Calculated properties

crystal & symmetry & system & theory & remark & result \\
\hline
MgZnO$_{2}$ (Pmc2₁) with 6.25% Sb substitution for Mg (1.3×10²¹ cm⁻³) & - & ordered alloy host, neutral dopants in a periodic supercell, lattice fixed at undoped r2SCAN values, C$_{s}$ site, without spin-orbit coupling & LAK on r2SCAN geometries & the same calculation in HSE06 missed its lab check; another form is close in energy, and other methods may prefer it & optical bandgap increase with E$_{F}$ raised rigidly in the undoped host bands to give the same electron count 1.094 eV; optical effective mass m*$_{opt}$ from rigidly filling the undoped host's conduction band with as many electrons 0.505 mₑ; ħω_p (unscreened, undoped host in the RBA, equal electron density) 1.90 eV \\
diamond-cubic Ge & Fd-3m & Ni on Ge's site, in its lowest form at each charge & HSE06 & the spin is unsure & lowest of the three principal elastic dipole components, charge -1, Fermi level pinned to the VBM (positive = lattice dilation) -9.0 eV; intermediate principal component of the defect elastic dipole in charge state -1, Fermi energy at the valence-band maximum, positive for a defect that expands the host -3.1 eV; highest principal component of the elastic dipole tensor, P$_{max}$ (charge state -1, Fermi level at the valence band maximum, positive for expansion of the host) 3.3 eV \\
In-Ga-Zn oxide (amorphous, 1:4:1 metal atomic ratio) & - & O atom (bonded to 3 Ga; 2.38 Å from the defect) at an O vacancy (charge 0; the missing O was bonded to 3 Ga and 1 Zn; nearest metals Ga at 1.4 Å, Ga at 1.8 Å, Ga at 2.4 Å, Zn at 2.5 Å and Ga at 3.7 Å) & r2SCAN & such values missed their lab check; a learned potential made the glass & NQCC C_Q for ¹⁷O -6.01 MHz; EFG tensor asymmetry 0.79 \\
dissociation of [Mn(C$_{2}$H$_{5}$O$_{7}$P$_{2}$)(H$_{2}$O)$_{4}$]⁻ into [Mn(C$_{2}$H$_{4}$O$_{7}$P$_{2}$)(H$_{2}$O)$_{4}$]²⁻ and H⁺ in water & - & ligand, in any protonation state: 1-hydroxyethane-1,1-diphosphonate & r2SCAN-D4/SMD//B3LYP-D4 with no outer waters and a literature proton hydration energy & the same calculation in ωB97M-V/SMD missed its lab check; the method's mean absolute error on like measurements is 4.0 log units & acid dissociation constant (pKa) at 25 °C 9.4 \\